Simulation summary

Q: What does DFT (r2SCAN) give for substitutional Mn on the Al sublattice at the L12 Al3Sc Σ11[1-10](113) STGB (Al substitutional site, 1.4 Å off the boundary plane, 1 solute/1.11 nm²) (remark: not checked against measurements)?
A: The segregation energy relative to a substitutional site in bulk Al3Sc (negative = favorable segregation) is 0.01 eV.